Crystal; Symmetry; Theory; Atomic volume [Å^3/atom]
GePd8; I4/mmm, no. 139; r2SCAN; 14.8